Crystal, Case, Functional, Remark, Result
FeF3(01-12) at its fivefold site, "top Fe atom (originally bonded to 5 F) carrying 2 hfac (the surface has 2 F fewer), 1.33 nm² cell", r2SCAN+rVV10, a state may be metastable; crowded by its periodic images, "Bader charge q of the iron atom 2.05 e; Q_Bader(ligands, total) -1.13 e; outward relaxation of the Fe atom 1.22 Å; shortest iron–surface bond length 1.91 Å; number of surface atoms still bonded to the Fe atom 4"
ζ-Nb2O5, substitutional Fe impurity at the Nb site, r²SCAN, this charge state isn't settled, QTAIM charge of the Fe atom with the defect in the +7 charge state 1.91 e; QTAIM charge of the Fe atom with the defect in the +6 charge state 1.93 e; QTAIM charge of the Fe atom with the defect in the +3 charge state 1.95 e; QTAIM charge of the Fe atom with the defect in the 0 charge state 1.98 e; QTAIM charge of the Fe atom with the defect in the -2 charge state 1.92 e; QTAIM charge of the Fe atom with the defect in the -3 charge state 1.68 e